First-principles data

[r2SCAN+rVV10] 5-layer stack of WS2 in AbA CaC BcB CbC BcB stacking, stacking notation starts at the bottom, capitals mark anions (remark: not checked against measurements): valence-band maximum (VBM) at Γ vs. vacuum above the slab = -5.295 eV, contribution of layer 1 from the bottom to the valence band maximum = 14 %, contribution of layer 2 from the bottom to the valence band maximum = 40 %, contribution of layer 3 from the bottom to the valence band maximum = 31 %, contribution of layer 4 from the bottom to the valence band maximum = 13 %, contribution of layer 5 from the bottom to the valence band maximum = 2 %